[r2SCAN+D4] SbBrF2 (space group I-4): cell volume per atom = 25.8 A^3/atom
[r2SCAN] Ti3Re3Si2B (space group P-6, #174): cell volume per atom = 13.6 A^3/atom
[r2SCAN+rVV10] Mn3Ni5Be8 (space group I4/mmm, #139): cell volume per atom = 9.4 A^3/atom
[r2SCAN] KBaVO4 (space group P-3m1): crystallographic density D_x = 3.87 g/cc, energy relative to competing phases = 74 meV/atom, cohesion energy = 5.51 eV/atom